Calculated properties

r2SCAN+rVV10 run on otherwise hydrogen-covered 4H-SiC(0001), reaction H2(g) + Cl* → H* + HCl(g) (exchange with a surface group; the two bonds swap partners) at a surface Si atom, H bonded to a neighbouring Si, A = 0.98 nm² per cell finished: length of the new H-Si bond in the product = 1.49 Å